First-principles data

With PBEsol+U, we obtain for tetragonal Ti₂LaSrO₆ (I4̄2m, No. 121) a density of states within about 0.4 eV of the Fermi level of 0.299 states/eV per atom.

Calculations on Ag substituting for Ni in Ca2Ni6GeC (R-3m) (1 in 24) with LDA yield a density of states within about 0.4 eV of the Fermi level of 0.533 states/eV per atom.

With PBEsol, we obtain for the neutral tin vacancy (9-fold site) in hexagonal SnPd₂ (P6̄2m, No. 189) (27-atom simulation cell) a density of states within about 0.4 eV of the Fermi level of 0.419 states/eV per atom.

With PBEsol, we obtain for the neutral magnesium vacancy (next to 6 Mg and 6 Sc) in tetragonal Sc₄Mg₅ (I4/mmm, No. 139) (27-atom simulation cell) (remark: doubtful: the average over energy may be far from the value at the Fermi level itself, and can even change the other way) a density of states within about 0.4 eV of the Fermi level of 1.073 states/eV per atom.

With optB88-vdW, we obtain for In substituting for Si in NbCoSi (P4/nmm) (1 in 8) a density of states within about 0.4 eV of the Fermi level of 0.549 states/eV per atom.

With BEEF-vdW, we obtain for nickel replacing silicon in tetragonal Sc₄SiTe₃ (I4/mmm, No. 139) (1 out of 4) a density of states within about 0.4 eV of the Fermi level of 0.480 states/eV per atom.

Calculations on Ti2MoSb (P4/mmm) with OFR2 yield a density of states within about 0.4 eV of the Fermi level of 0.689 states/eV per atom.

Calculations on orthorhombic Ga₃Al₃As₂Sb₄ (C222, No. 21) with PBEsol yield a density of states within about 0.4 eV of the Fermi level of 0.367 states/eV per atom.

With HSE06, we obtain for tetragonal MgSrBa₂O (P4/mmm, No. 123) a density of states within about 0.4 eV of the Fermi level of 0.658 states/eV per atom.

With PBEsol, we obtain for rhombohedral Al₃CoTa₂ (R3̄m, No. 166) a density of states within about 0.4 eV of the Fermi level of 0.751 states/eV per atom.

Calculations on neutral antisite copper on the tantalum sublattice (next to 8 Al and 4 Cu) in tetragonal Al₅CuTa₂ (P4/mmm, No. 123) (32-atom simulation cell) with MS1 yield a density of states within about 0.4 eV of the Fermi level of 0.397 states/eV per atom.

With r2SCAN, we obtain for neutral antisite tin on the gold sublattice in orthorhombic SnAuCo₂ (Pmmm, No. 47) (32-atom simulation cell, +1% equibiaxial strain parallel to (100), a {110} plane of the underlying tetragonal lattice) a density of states within about 0.4 eV of the Fermi level of 0.816 states/eV per atom, a spin polarisation near the Fermi level of -51.41 %, a net spin moment of the cell of 19.83 μB and a largest spin moment on one atom of 1.496 μB.

With r2SCAN, we obtain for a neutral Al-on-Ag antisite (site 3 of 4) in Ag4Al7 (P1) (33-atom cell) a density of states within about 0.4 eV of the Fermi level of 0.296 states/eV per atom.

With r2SCAN+SOC, we obtain for a 2D sheet of TaSn₂TiS₈ a density of states within about 0.4 eV of the Fermi level of 0.219 states/eV per atom.

Calculations on nickel replacing platinum in cubic Ag₃Pt (Pm3̄m, No. 221) (1 out of 8) with PBEsol yield a density of states within about 0.4 eV of the Fermi level of 0.465 states/eV per atom.

Calculations on tetragonal NiTi₂B₂ (P4/mbm, No. 127) with PBEsol yield a density of states within about 0.4 eV of the Fermi level of 0.610 states/eV per atom.

With revTPSS, we obtain for trigonal Sn₄S₅Te₃ (P3m1, No. 156) a density of states within about 0.4 eV of the Fermi level of 0.282 states/eV per atom.

Calculations on Al2PSb (R-3m) with SCAN+rVV10 yield a density of states within about 0.4 eV of the Fermi level of 0.323 states/eV per atom.

With PBEsol, we obtain for gallium replacing indium (site 2 of 2) in tetragonal In₃ZrSc₁₂ (P4/mmm, No. 123) (1 out of 6) a density of states within about 0.4 eV of the Fermi level of 1.361 states/eV per atom.

With SOGGA, we obtain for selenium replacing tellurium (site 2 of 5) in tetragonal La₄SbTe₇ (P4̄m2, No. 115) (1 out of 14) (remark: doubtful) a density of states within about 0.4 eV of the Fermi level of 0.209 states/eV per atom.

With AM05, we obtain for neutral antisite germanium on the tungsten sublattice (next to 3 Ge and 7 Si) in orthorhombic W₃GeSi₅ (Fmm2, No. 42) (27-atom simulation cell) a density of states within about 0.4 eV of the Fermi level of 0.229 states/eV per atom.

Calculations on tellurium replacing selenium (site 1 of 3) in trigonal Sn₂TaS₃Se₃ (P3m1, No. 156) (1 out of 12) with LDA yield a density of states within about 0.4 eV of the Fermi level of 0.285 states/eV per atom.

With r2SCAN, we obtain for the neutral germanium vacancy in trigonal Al₃NiSr₃Ge₂ (P31m, No. 157) (27-atom simulation cell) a density of states within about 0.4 eV of the Fermi level of 0.399 states/eV per atom.

Calculations on the neutral tin vacancy in hexagonal SnBa₃N (P6₃/mmc, No. 194) (30-atom simulation cell) with r2SCAN yield a density of states within about 0.4 eV of the Fermi level of 0.681 states/eV per atom.